Computed values

In3TaO7 in C2221; DFT-HSE06; computed energy band gap 2.7 eV
TiNb4Si2Sb in C2/m; DFT-r2SCAN; computed energy band gap 0.0 eV
Zn3BeO4 in Pmn21; DFT-HSE06; computed energy band gap 3.5 eV
GdAg24AlRh6F48 in P-1; DFT-HSE06; computed energy band gap 2.8 eV
kesterite-type Cu2ZnSiTe4; DFT-HSE06; computed energy band gap 1.3 eV; vs experiment: Cu2ZnSiTe4 (tetragonal, I-42m): band gap = 1.47 eV
ZnGaIO6 in P321; r2SCAN+rVV10; computed energy band gap 1.8 eV
PbLa8Ta3O21 in C2/m; r2SCANh; computed energy band gap 2.3 eV
Ce4Os7 in P-3m1; DFT-r2SCAN; computed energy band gap 0.0 eV